Computed values

[r2SCAN+rVV10//rev-vdW-DF2] HCOOH* → COOH* + H* on Cp-precovered Ru(0001) (1.9 Cp/nm²), slab cell with a surface area of 1.59 nm² (remark: the same calculation in rev-vdW-DF2 missed its lab check on clean surfaces' barriers; any barrier to entering the layer is left out; the top lies below the separated reactants or products): transition-state energy relative to the gas-phase reactant = -0.93 eV
[rev-vdW-DF2] H2O* decomposition to OH* + H* over Ir(211) in the presence of coadsorbed ethylcyclopentadienyl (EtCp) at 1.6 nm⁻², slab cell with a surface area of 1.82 nm² (remark: this method missed its lab check on clean surfaces' barriers; any barrier to entering the layer is left out): transition-state energy relative to the gas-phase reactant = -0.13 eV
[optB88-vdW//rev-vdW-DF2] Rh(acac)(CO)2* → Rh(acac)(CO)* + CO* on Rh(111) with 6.4 CH3 nm⁻² preadsorbed, 1.57 nm² cell, acac: acetylacetonate (remark: the same calculation in rev-vdW-DF2 missed its lab check on clean surfaces' barriers; any barrier to entering the layer is left out): transition-state energy relative to the gas-phase reactant = -2.65 eV
[RPBE//rev-vdW-DF2] dissociation of adsorbed HCOOH into adsorbed CHOH and O on F-precovered Mo(321) (10.8 F atoms per nm²), slab cell with a surface area of 1.11 nm² (remark: any barrier to entering the layer is left out): transition-state energy relative to the gas-phase reactant = 0.79 eV